Simulation summary

- Nb3Al (Pm-3n), free-standing 0.92 nm diameter [110] nanowire, 28 atoms per repeat, as Al7Nb21, 300 K, current along the wire: RPBE on rescaled r2SCAN geometries (remark: not checked against measurements; functionals differ widely on its moments) G_ball 1.11 G₀, Sharvin conductance per unit cross section GSh/A 0.127 ×10¹⁵ S/m², ballistic conductance per unit area relative to bulk 0.128, bulk-normalized conductivity (CRTA, same τ as bulk) 0.0481, majority-spin ballistic conductance fraction G_maj/(G_maj + G_min) 41 %
- Al3Hf (I4/mmm), free-standing 0.97 nm diameter [110] nanowire, D022 structure, 24 atoms per repeat, as Al18Hf6, 300 K, current along the wire: PBEsol on rescaled r2SCAN geometries (remark: not checked against measurements) ballistic electrical conductance for a chemical potential shift of -0.2 eV 2.74 G₀, ballistic electrical conductance for a chemical potential shift of -0.1 eV 3.79 G₀, ballistic electrical conductance for a chemical potential shift of +0.1 eV 4.87 G₀, ballistic electrical conductance for a chemical potential shift of +0.2 eV 3.98 G₀
- AuAl₂ (Fm3̄m, no. 225), freestanding 0.47-nm-diameter nanowire oriented along the [110] direction, longitudinal transport at 300 K, one 4-atom Al₃Au unit per period: RPBE on rescaled r2SCAN geometries (remark: not checked against measurements; partly reconstructed from the ideal cut) ballistic electrical conductance for a chemical potential shift of -0.2 eV 3.84 G₀, ballistic electrical conductance for a chemical potential shift of -0.1 eV 2.57 G₀, ballistic electrical conductance for a chemical potential shift of +0.1 eV 2.72 G₀, ballistic electrical conductance for a chemical potential shift of +0.2 eV 2.06 G₀
- Al3Zr (I4/mmm), free-standing 0.81 nm diameter [100] nanowire, D023 structure, 12 atoms per repeat, as Al9Zr3, 300 K, current along the wire: PBEsol on rescaled r2SCAN geometries (remark: not checked against measurements; functionals differ widely on its moments; its moments gain little, and may vanish with more k-points) ballistic electrical conductance for a chemical potential shift of -0.2 eV 5.84 G₀, ballistic electrical conductance for a chemical potential shift of -0.1 eV 5.23 G₀, ballistic electrical conductance for a chemical potential shift of +0.1 eV 3.80 G₀, ballistic electrical conductance for a chemical potential shift of +0.2 eV 1.73 G₀